Relaxed structures from a DFT study of the ligand transfer F* + AlH(CH3)2 → H* + AlF(CH3)2, which hands H to a top Al atom (originally bonded to 6 F) on α-AlF3(01-12) at its sixfold site

They can include metastable forms and reference structures, such as a clean host or a free molecule. Learned potentials proposed many of the starting structures, and made any amorphous part.

A slab (Al49C2F144H7), relaxed in r2SCAN+rVV10 with the first 56 atoms held:
202
Lattice="13.872 0 0 0.5614 13.8607 0 0 0 27.5" pbc="T T F"
F 6.68 0.451 6
F 13.616 0.451 6.001
F 3.353 3.916 6
F 10.285 3.914 6.001
F 6.958 7.379 6.001
F 13.898 7.383 6
F 3.633 10.847 6
F 10.57 10.849 6
F 1.965 0.369 7.363
F 8.901 0.369 7.363
F 3.991 1.794 7.396
F 10.927 1.794 7.397
F 5.574 3.834 7.363
F 12.509 3.834 7.362
F 0.663 5.26 7.395
F 7.6 5.259 7.396
F 2.246 7.3 7.363
F 9.181 7.299 7.362
F 4.272 8.725 7.396
F 11.207 8.725 7.395
F 5.854 10.765 7.363
F 12.791 10.765 7.363
F 0.944 12.19 7.396
F 7.88 12.19 7.396
Al 0.153 0.141 7.579
Al 7.089 0.141 7.579
Al 3.762 3.606 7.579
Al 10.697 3.606 7.58
Al 0.434 7.072 7.579
Al 7.37 7.071 7.579
Al 4.042 10.536 7.579
Al 10.978 10.537 7.579
Al 3.605 0.18 7.966
Al 10.541 0.18 7.967
Al 0.277 3.646 7.966
Al 7.214 3.645 7.967
Al 3.886 7.111 7.966
Al 10.822 7.111 7.965
Al 0.559 10.576 7.966
Al 7.494 10.576 7.966
F 6.93 1.913 8.076
F 13.866 1.913 8.076
F 2.002 3.298 8.083
F 8.938 3.297 8.086
F 3.603 5.378 8.076
F 10.539 5.378 8.075
F 5.611 6.763 8.085
F 12.546 6.763 8.082
F 7.211 8.843 8.075
F 14.147 8.843 8.077
F 2.283 10.227 8.084
F 9.219 10.228 8.083
F 3.883 12.308 8.076
F 10.819 12.308 8.077
F 5.891 13.693 8.084
F 12.827 13.693 8.084
F 4.137 3.343 9.425
F 11.078 3.342 9.424
F 0.812 6.807 9.424
F 7.746 6.797 9.42
F 4.42 10.266 9.421
F 11.36 10.263 9.419
F 1.098 13.735 9.419
F 8.01 13.753 9.461
F 3.312 0.608 9.617
F 10.234 0.606 9.614
F 6.904 4.054 9.621
F 13.838 4.071 9.615
F 3.572 7.536 9.615
F 10.507 7.535 9.614
F 7.168 11.005 9.605
F 14.118 10.999 9.616
F 7.879 8.937 10.848
F 5.466 0.596 10.944
F 12.401 0.601 10.862
F 0.67 2.02 10.882
F 7.605 2.009 10.941
F 2.128 4.069 10.881
F 9.066 4.062 10.877
F 4.273 5.485 10.882
F 11.21 5.484 10.882
F 5.735 7.53 10.882
F 12.672 7.531 10.878
F 0.948 8.948 10.885
F 2.411 10.994 10.883
F 9.346 10.981 10.865
F 4.559 12.409 10.876
F 11.506 12.403 10.868
Al 0.275 0.279 11.136
Al 3.88 3.743 11.144
Al 10.815 3.739 11.141
Al 0.552 7.209 11.14
Al 7.487 7.202 11.135
Al 4.163 10.673 11.134
Al 11.101 10.672 11.132
Al 7.219 0.269 11.226
Al 10.69 0.276 11.346
Al 10.959 7.211 11.349
Al 7.63 10.664 11.316
Al 3.746 0.282 11.355
Al 0.416 3.748 11.352
Al 7.353 3.741 11.362
Al 4.021 7.211 11.351
Al 0.696 10.678 11.351
F 3.487 2.047 11.616
F 10.437 2.04 11.615
F 5.595 3.43 11.618
F 12.535 3.425 11.612
F 7.099 5.512 11.61
F 14.036 5.512 11.615
F 2.268 6.89 11.614
F 9.204 6.891 11.613
F 3.772 8.975 11.615
F 10.711 8.975 11.612
F 5.879 10.34 11.605
F 12.815 10.349 11.615
F 7.387 12.406 11.624
F 14.318 12.44 11.613
F 2.55 13.814 11.597
F 9.513 13.788 11.609
F 13.846 0.743 12.873
F 3.57 4.215 12.879
F 10.514 4.217 12.875
F 7.183 7.684 12.878
F 14.116 7.673 12.879
F 3.874 11.14 12.876
F 10.781 11.137 12.87
F 6.967 0.67 12.974
F 8.013 10.305 13.029
F 11.692 13.851 13.047
F 0.801 3.483 13.074
F 7.751 3.513 13.076
F 4.411 6.938 13.072
F 11.349 6.95 13.071
F 1.089 10.406 13.07
F 4.653 13.856 13.07
F 9.115 0.639 14.315
F 8.154 12.443 14.27
F 2.114 0.635 14.431
F 4.26 2.15 14.412
F 11.229 2.157 14.379
F 5.723 4.122 14.425
F 12.664 4.12 14.438
F 0.935 5.616 14.423
F 7.883 5.622 14.426
F 2.395 7.57 14.428
F 9.332 7.594 14.41
F 4.543 9.074 14.392
F 11.488 9.087 14.415
F 12.949 11.043 14.409
F 1.223 12.539 14.414
Al 0.374 0.419 14.525
Al 3.987 3.885 14.526
Al 10.921 3.887 14.523
Al 7.595 7.348 14.525
Al 0.651 7.35 14.528
Al 4.249 10.806 14.525
Al 11.211 10.825 14.516
F 6.015 11 14.499
Al 7.386 0.355 14.724
Al 7.799 10.772 14.789
Al 3.889 0.397 14.901
Al 10.819 0.415 14.876
Al 0.556 3.865 14.921
Al 7.492 3.853 14.917
Al 4.16 7.329 14.909
Al 11.097 7.336 14.91
Al 0.834 10.798 14.911
F 5.645 0.044 15.043
F 12.622 0.091 15.095
F 0.246 2.067 15.128
F 7.175 2.092 15.096
F 2.357 3.567 15.099
F 9.304 3.56 15.106
F 3.854 5.537 15.137
F 10.785 5.542 15.122
F 5.968 7.047 15.098
F 12.894 7.032 15.104
F 0.52 8.997 15.128
F 2.629 10.471 15.096
F 9.57 10.478 15.084
F 4.123 12.439 15.139
F 11.068 12.462 15.122
F 7.478 9.014 15.166
H 8.351 13.808 16.302
F 3.595 0.803 16.49
F 10.545 0.851 16.46
F 0.278 4.278 16.506
F 7.21 4.304 16.494
F 3.892 7.777 16.488
F 10.79 7.768 16.487
F 0.544 11.209 16.494
F 7.571 11.293 16.458
Al 8.147 12.663 17.577
H 10.262 11.201 17.67
H 5.747 13.499 17.986
H 10.648 12.876 18.075
C 9.897 12.092 18.191
C 6.605 13.217 18.6
H 6.283 0.224 19.221
H 9.862 11.829 19.252
H 6.278 12.427 19.283

A slab (Al49C2F144H7), relaxed in r2SCAN+rVV10 with the first 56 atoms held:
202
Lattice="13.872 0 0 0.5614 13.8607 0 0 0 27.5" pbc="T T F"
F 6.68 0.451 6
F 13.616 0.451 6.001
F 3.353 3.916 6
F 10.285 3.914 6.001
F 6.958 7.379 6.001
F 13.898 7.383 6
F 3.633 10.847 6
F 10.57 10.849 6
F 1.965 0.369 7.363
F 8.901 0.369 7.363
F 3.991 1.794 7.396
F 10.927 1.794 7.397
F 5.574 3.834 7.363
F 12.509 3.834 7.362
F 0.663 5.26 7.395
F 7.6 5.259 7.396
F 2.246 7.3 7.363
F 9.181 7.299 7.362
F 4.272 8.725 7.396
F 11.207 8.725 7.395
F 5.854 10.765 7.363
F 12.791 10.765 7.363
F 0.944 12.19 7.396
F 7.88 12.19 7.396
Al 0.153 0.141 7.579
Al 7.089 0.141 7.579
Al 3.762 3.606 7.579
Al 10.697 3.606 7.58
Al 0.434 7.072 7.579
Al 7.37 7.071 7.579
Al 4.042 10.536 7.579
Al 10.978 10.537 7.579
Al 3.605 0.18 7.966
Al 10.541 0.18 7.967
Al 0.277 3.646 7.966
Al 7.214 3.645 7.967
Al 3.886 7.111 7.966
Al 10.822 7.111 7.965
Al 0.559 10.576 7.966
Al 7.494 10.576 7.966
F 6.93 1.913 8.076
F 13.866 1.913 8.076
F 2.002 3.298 8.083
F 8.938 3.297 8.086
F 3.603 5.378 8.076
F 10.539 5.378 8.075
F 5.611 6.763 8.085
F 12.546 6.763 8.082
F 7.211 8.843 8.075
F 14.147 8.843 8.077
F 2.283 10.227 8.084
F 9.219 10.228 8.083
F 3.883 12.308 8.076
F 10.819 12.308 8.077
F 5.891 13.693 8.084
F 12.827 13.693 8.084
F 4.137 3.343 9.425
F 11.08 3.337 9.423
F 0.81 6.806 9.424
F 7.748 6.801 9.419
F 4.416 10.27 9.423
F 11.361 10.262 9.417
F 1.1 13.735 9.42
F 8.013 13.756 9.462
F 3.311 0.604 9.62
F 10.224 0.619 9.606
F 6.902 4.053 9.619
F 13.834 4.07 9.615
F 3.569 7.534 9.615
F 10.509 7.532 9.615
F 7.179 10.996 9.613
F 14.117 11.001 9.616
F 12.402 0.604 10.847
F 5.466 0.601 10.947
F 0.668 2.019 10.888
F 7.608 2.01 10.941
F 2.125 4.068 10.875
F 9.069 4.057 10.873
F 4.271 5.484 10.885
F 11.209 5.477 10.887
F 5.733 7.53 10.875
F 12.672 7.526 10.878
F 0.945 8.949 10.886
F 7.884 8.939 10.863
F 2.407 10.995 10.882
F 9.35 10.984 10.867
F 4.555 12.412 10.886
F 11.509 12.408 10.857
Al 0.276 0.279 11.135
Al 3.879 3.743 11.143
Al 10.816 3.737 11.137
Al 0.552 7.209 11.14
Al 7.486 7.207 11.135
Al 4.163 10.674 11.141
Al 11.098 10.67 11.128
Al 7.218 0.269 11.228
Al 10.69 0.277 11.316
Al 0.416 3.749 11.349
Al 10.957 7.208 11.349
Al 7.633 10.666 11.347
Al 3.748 0.282 11.363
Al 7.35 3.743 11.356
Al 4.022 7.213 11.352
Al 0.695 10.679 11.352
F 3.484 2.048 11.615
F 10.444 2.035 11.619
F 5.593 3.429 11.618
F 12.534 3.423 11.612
F 7.099 5.511 11.6
F 14.036 5.511 11.616
F 2.267 6.889 11.613
F 9.205 6.886 11.61
F 3.768 8.975 11.613
F 10.714 8.972 11.614
F 5.876 10.342 11.607
F 12.814 10.352 11.611
F 7.388 12.415 11.623
F 14.314 12.443 11.613
F 2.547 13.82 11.608
F 9.522 13.791 11.611
F 13.824 0.74 12.881
F 3.556 4.211 12.877
F 10.507 4.185 12.883
F 7.179 7.672 12.87
F 14.115 7.676 12.878
F 3.848 11.135 12.877
F 10.793 11.15 12.861
F 11.164 0.011 13.026
F 6.974 0.675 12.975
F 4.095 0.007 13.08
F 0.802 3.477 13.071
F 7.759 3.524 13.066
F 4.408 6.942 13.072
F 11.349 6.923 13.067
F 8.03 10.346 13.053
F 1.071 10.413 13.077
F 9.139 0.683 14.282
F 8.19 12.48 14.316
F 2.106 0.631 14.438
F 4.251 2.155 14.424
F 5.712 4.132 14.399
F 12.654 4.108 14.399
F 0.932 5.614 14.418
F 7.88 5.627 14.416
F 2.394 7.569 14.422
F 9.338 7.575 14.408
F 4.535 9.076 14.418
F 11.491 9.069 14.362
F 6.004 11.022 14.4
F 12.932 11.029 14.442
F 1.18 12.548 14.424
Al 0.371 0.424 14.529
F 11.217 2.15 14.533
Al 3.976 3.887 14.524
Al 10.914 3.906 14.535
Al 0.653 7.352 14.526
Al 7.59 7.359 14.521
Al 4.264 10.815 14.525
Al 11.194 10.797 14.503
Al 7.385 0.364 14.728
Al 10.822 0.382 14.791
Al 3.896 0.396 14.92
Al 0.549 3.871 14.907
Al 7.474 3.876 14.895
Al 4.161 7.331 14.916
Al 11.098 7.343 14.9
Al 0.833 10.793 14.922
Al 7.776 10.805 14.884
F 5.656 0.074 15.07
F 12.592 0.12 15.136
F 0.231 2.068 15.128
F 7.178 2.116 15.066
F 2.342 3.569 15.104
F 9.297 3.576 15.118
F 3.843 5.533 15.134
F 10.794 5.545 15.144
F 5.961 7.032 15.095
F 12.897 7.028 15.096
F 0.523 8.996 15.137
F 7.47 8.998 15.131
F 2.627 10.492 15.093
F 9.588 10.472 15.1
F 4.124 12.45 15.142
F 11.067 12.473 15.074
H 7.859 0.074 16.309
F 10.406 0.694 16.477
F 3.579 0.814 16.5
F 0.225 4.273 16.488
F 7.191 4.313 16.478
F 3.868 7.746 16.498
F 10.82 7.792 16.476
F 0.541 11.218 16.504
F 7.482 11.22 16.468
H 10.159 11.605 17.53
Al 8.986 0.252 17.598
H 8.28 2.713 17.924
C 9.949 12.352 18.298
C 8.563 1.873 18.562
H 9.101 11.963 18.867
H 10.809 12.381 18.974
H 9.415 2.195 19.17
H 7.732 1.711 19.254

A slab (Al48F143H), relaxed in r2SCAN+rVV10 with the first 56 atoms held:
192
Lattice="13.872 0 0 0.5614 13.8607 0 0 0 27.5" pbc="T T F"
F 6.68 0.451 6
F 13.616 0.451 6.001
F 3.353 3.916 6
F 10.285 3.914 6.001
F 6.958 7.379 6.001
F 13.898 7.383 6
F 3.633 10.847 6
F 10.57 10.849 6
F 1.965 0.369 7.363
F 8.901 0.369 7.363
F 3.991 1.794 7.396
F 10.927 1.794 7.397
F 5.574 3.834 7.363
F 12.509 3.834 7.362
F 0.663 5.26 7.395
F 7.6 5.259 7.396
F 2.246 7.3 7.363
F 9.181 7.299 7.362
F 4.272 8.725 7.396
F 11.207 8.725 7.395
F 5.854 10.765 7.363
F 12.791 10.765 7.363
F 0.944 12.19 7.396
F 7.88 12.19 7.396
Al 0.153 0.141 7.579
Al 7.089 0.141 7.579
Al 3.762 3.606 7.579
Al 10.697 3.606 7.58
Al 0.434 7.072 7.579
Al 7.37 7.071 7.579
Al 4.042 10.536 7.579
Al 10.978 10.537 7.579
Al 3.605 0.18 7.966
Al 10.541 0.18 7.967
Al 0.277 3.646 7.966
Al 7.214 3.645 7.967
Al 3.886 7.111 7.966
Al 10.822 7.111 7.965
Al 0.559 10.576 7.966
Al 7.494 10.576 7.966
F 6.93 1.913 8.076
F 13.866 1.913 8.076
F 2.002 3.298 8.083
F 8.938 3.297 8.086
F 3.603 5.378 8.076
F 10.539 5.378 8.075
F 5.611 6.763 8.085
F 12.546 6.763 8.082
F 7.211 8.843 8.075
F 14.147 8.843 8.077
F 2.283 10.227 8.084
F 9.219 10.228 8.083
F 3.883 12.308 8.076
F 10.819 12.308 8.077
F 5.891 13.693 8.084
F 12.827 13.693 8.084
F 4.14 3.339 9.423
F 11.076 3.339 9.423
F 0.812 6.804 9.423
F 7.748 6.805 9.424
F 4.421 10.269 9.424
F 11.357 10.271 9.424
F 1.092 13.735 9.424
F 8.029 13.735 9.423
F 3.294 0.603 9.616
F 10.236 0.597 9.622
F 6.9 4.069 9.616
F 13.838 4.069 9.615
F 3.575 7.533 9.616
F 10.511 7.533 9.615
F 7.182 10.998 9.615
F 14.119 10.998 9.616
F 5.458 0.596 10.878
F 12.394 0.595 10.889
F 0.669 2.014 10.881
F 7.604 2.016 10.882
F 2.131 4.061 10.877
F 9.066 4.062 10.877
F 4.277 5.48 10.883
F 11.213 5.48 10.881
F 5.739 7.527 10.88
F 12.675 7.526 10.88
F 0.95 8.944 10.881
F 7.885 8.945 10.881
F 2.412 10.991 10.878
F 9.347 10.991 10.878
F 4.558 12.41 10.883
F 11.495 12.41 10.894
Al 0.274 0.274 11.142
Al 7.211 0.276 11.14
Al 3.882 3.74 11.141
Al 10.818 3.74 11.14
Al 0.555 7.205 11.14
Al 7.491 7.206 11.141
Al 4.163 10.671 11.141
Al 11.1 10.671 11.142
Al 3.746 0.278 11.352
Al 10.682 0.278 11.371
Al 0.418 3.743 11.35
Al 7.353 3.744 11.351
Al 4.026 7.209 11.352
Al 10.962 7.208 11.352
Al 0.699 10.672 11.351
Al 7.634 10.674 11.351
F 3.495 2.042 11.615
F 10.43 2.044 11.617
F 5.599 3.42 11.612
F 12.536 3.42 11.611
F 7.103 5.508 11.614
F 14.04 5.506 11.614
F 2.272 6.884 11.611
F 9.208 6.884 11.611
F 3.776 8.972 11.615
F 10.713 8.971 11.614
F 5.88 10.35 11.611
F 12.818 10.347 11.611
F 7.384 12.437 11.613
F 14.323 12.435 11.615
F 2.554 13.815 11.61
F 9.487 13.817 11.616
F 6.901 0.741 12.876
F 13.846 0.738 12.877
F 3.575 4.205 12.878
F 10.509 4.208 12.875
F 7.187 7.67 12.879
F 14.122 7.668 12.877
F 3.858 11.135 12.879
F 10.791 11.129 12.877
F 4.136 0.006 13.071
F 11.061 0.017 13.092
F 0.813 3.472 13.067
F 7.742 3.472 13.069
F 4.416 6.934 13.07
F 11.349 6.933 13.071
F 1.095 10.395 13.067
F 8.02 10.398 13.068
F 2.124 0.629 14.423
F 9.048 0.628 14.447
F 4.266 2.141 14.412
F 11.213 2.152 14.441
F 5.726 4.097 14.42
F 12.668 4.108 14.399
F 0.944 5.605 14.416
F 7.872 5.606 14.412
F 2.403 7.559 14.417
F 9.338 7.556 14.427
F 4.547 9.07 14.407
F 11.488 9.064 14.409
F 6.009 11.021 14.427
F 12.95 11.017 14.403
F 1.232 12.53 14.403
F 8.15 12.533 14.4
Al 0.383 0.407 14.525
Al 7.309 0.411 14.524
Al 3.984 3.878 14.528
Al 10.925 3.884 14.522
Al 0.66 7.342 14.527
Al 7.594 7.343 14.529
Al 4.266 10.807 14.528
Al 11.206 10.8 14.524
Al 3.886 0.395 14.916
Al 0.555 3.859 14.908
Al 7.491 3.86 14.911
Al 4.166 7.326 14.913
Al 11.105 7.324 14.917
Al 0.838 10.789 14.908
Al 7.777 10.789 14.912
Al 10.82 0.397 14.982
F 5.684 0.087 15.099
F 12.64 0.075 15.106
F 0.252 2.059 15.12
F 7.178 2.061 15.126
F 2.356 3.556 15.101
F 9.293 3.559 15.093
F 3.859 5.525 15.132
F 10.799 5.524 15.138
F 5.965 7.021 15.097
F 12.905 7.017 15.096
F 0.535 8.988 15.129
F 7.467 8.989 15.133
F 2.639 10.482 15.102
F 9.574 10.473 15.087
F 11.081 12.433 15.144
F 4.141 12.454 15.132
F 3.599 0.817 16.497
H 10.563 0.771 16.485
F 0.249 4.27 16.489
F 7.207 4.275 16.495
F 3.875 7.749 16.493
F 10.821 7.749 16.497
F 0.537 11.212 16.486
F 7.498 11.218 16.493

A slab (Al49C2F144H7), relaxed in r2SCAN+rVV10 with the first 56 atoms held:
202
Lattice="13.872 0 0 0.5614 13.8607 0 0 0 27.5" pbc="T T F"
F 6.68 0.451 6
F 13.616 0.451 6.001
F 3.353 3.916 6
F 10.285 3.914 6.001
F 6.958 7.379 6.001
F 13.898 7.383 6
F 3.633 10.847 6
F 10.57 10.849 6
F 1.965 0.369 7.363
F 8.901 0.369 7.363
F 3.991 1.794 7.396
F 10.927 1.794 7.397
F 5.574 3.834 7.363
F 12.509 3.834 7.362
F 0.663 5.26 7.395
F 7.6 5.259 7.396
F 2.246 7.3 7.363
F 9.181 7.299 7.362
F 4.272 8.725 7.396
F 11.207 8.725 7.395
F 5.854 10.765 7.363
F 12.791 10.765 7.363
F 0.944 12.19 7.396
F 7.88 12.19 7.396
Al 0.153 0.141 7.579
Al 7.089 0.141 7.579
Al 3.762 3.606 7.579
Al 10.697 3.606 7.58
Al 0.434 7.072 7.579
Al 7.37 7.071 7.579
Al 4.042 10.536 7.579
Al 10.978 10.537 7.579
Al 3.605 0.18 7.966
Al 10.541 0.18 7.967
Al 0.277 3.646 7.966
Al 7.214 3.645 7.967
Al 3.886 7.111 7.966
Al 10.822 7.111 7.965
Al 0.559 10.576 7.966
Al 7.494 10.576 7.966
F 6.93 1.913 8.076
F 13.866 1.913 8.076
F 2.002 3.298 8.083
F 8.938 3.297 8.086
F 3.603 5.378 8.076
F 10.539 5.378 8.075
F 5.611 6.763 8.085
F 12.546 6.763 8.082
F 7.211 8.843 8.075
F 14.147 8.843 8.077
F 2.283 10.227 8.084
F 9.219 10.228 8.083
F 3.883 12.308 8.076
F 10.819 12.308 8.077
F 5.891 13.693 8.084
F 12.827 13.693 8.084
F 4.144 3.332 9.418
F 11.072 3.341 9.422
F 7.756 6.804 9.419
F 4.425 10.267 9.422
F 11.355 10.274 9.425
F 1.092 13.73 9.419
F 8.027 13.736 9.424
F 0.796 6.824 9.459
F 3.292 0.603 9.615
F 10.23 0.597 9.621
F 6.897 4.071 9.615
F 13.834 4.066 9.612
F 3.569 7.549 9.605
F 10.527 7.534 9.619
F 7.179 11.001 9.614
F 14.119 10.983 9.618
F 5.747 7.535 10.848
F 5.455 0.597 10.878
F 12.388 0.598 10.885
F 0.666 2.007 10.862
F 7.599 2.02 10.884
F 2.133 4.054 10.866
F 9.06 4.066 10.878
F 4.291 5.477 10.859
F 11.21 5.482 10.886
F 12.682 7.53 10.945
F 0.953 8.939 10.936
F 7.885 8.95 10.884
F 2.414 10.987 10.869
F 9.343 10.998 10.876
F 4.555 12.409 10.887
F 11.489 12.414 10.897
Al 0.269 0.274 11.134
Al 7.207 0.279 11.139
Al 3.88 3.74 11.131
Al 10.816 3.743 11.139
Al 7.493 7.21 11.134
Al 4.161 10.668 11.135
Al 11.097 10.673 11.144
Al 0.563 7.198 11.222
Al 3.741 0.279 11.35
Al 0.416 3.734 11.344
Al 7.349 3.75 11.35
Al 4.034 7.207 11.315
Al 7.633 10.68 11.348
Al 10.678 0.282 11.37
Al 10.964 7.212 11.362
Al 0.697 10.671 11.354
F 3.496 2.043 11.616
F 10.422 2.047 11.614
F 5.596 3.423 11.612
F 12.531 3.412 11.606
F 7.097 5.514 11.612
F 14.044 5.484 11.622
F 2.305 6.861 11.609
F 9.202 6.889 11.608
F 3.789 8.966 11.618
F 10.702 8.977 11.614
F 5.879 10.353 11.611
F 12.812 10.356 11.618
F 7.38 12.441 11.616
F 14.318 12.439 11.6
F 2.551 13.815 11.609
F 9.481 13.821 11.618
F 6.894 0.748 12.876
F 13.839 0.736 12.87
F 3.576 4.218 12.868
F 10.495 4.206 12.873
F 7.172 7.673 12.879
F 3.852 11.12 12.878
F 10.776 11.135 12.878
F 0.82 3.416 13.048
F 4.505 6.937 13.024
F 0.318 7.604 12.968
F 4.132 0.001 13.069
F 11.052 0.026 13.095
F 7.723 3.484 13.075
F 11.31 6.935 13.081
F 1.109 10.448 13.063
F 8.016 10.405 13.069
F 0.971 5.552 14.317
F 2.481 7.61 14.291
F 2.123 0.646 14.416
F 4.27 2.144 14.386
F 5.71 4.11 14.444
F 12.66 4.108 14.364
F 7.838 5.619 14.42
F 9.326 7.561 14.45
F 11.477 9.079 14.426
F 6.001 11.04 14.406
F 12.936 11.059 14.4
F 1.239 12.547 14.417
F 8.145 12.544 14.409
Al 0.377 0.42 14.519
Al 7.302 0.423 14.523
F 9.038 0.644 14.451
F 11.201 2.158 14.453
Al 3.971 3.875 14.515
Al 10.921 3.892 14.518
Al 7.59 7.356 14.527
F 4.568 9.08 14.503
Al 4.26 10.835 14.528
Al 11.198 10.81 14.524
Al 0.725 7.293 14.716
Al 4.17 7.318 14.786
Al 3.88 0.411 14.907
Al 0.55 3.873 14.871
Al 7.484 3.866 14.918
Al 11.118 7.324 14.924
Al 0.824 10.798 14.894
Al 7.77 10.802 14.904
Al 10.814 0.403 14.983
F 5.678 0.095 15.098
F 12.633 0.082 15.103
F 0.246 2.066 15.117
F 7.165 2.071 15.133
F 2.362 3.551 15.108
F 9.28 3.567 15.088
F 10.784 5.519 15.148
F 3.843 5.553 15.085
F 5.94 7.048 15.128
F 12.878 6.998 15.067
F 0.52 9.039 15.054
F 7.445 9 15.128
F 2.648 10.492 15.114
F 9.56 10.486 15.094
F 11.059 12.443 15.146
F 4.136 12.472 15.138
F 1.246 7.012 16.4
F 3.603 0.842 16.488
H 10.554 0.77 16.489
F 0.232 4.267 16.457
F 7.2 4.288 16.503
F 3.795 7.665 16.474
F 10.812 7.742 16.506
F 0.552 11.217 16.484
F 7.459 11.21 16.487
H 2.45 4.582 17.685
Al 2.501 7.129 17.698
H 4.095 5.15 18.024
H 1.84 9.561 18.126
C 3.033 5.338 18.216
C 2.089 8.695 18.747
H 2.877 5.153 19.282
H 1.225 8.52 19.394
H 2.914 8.988 19.402
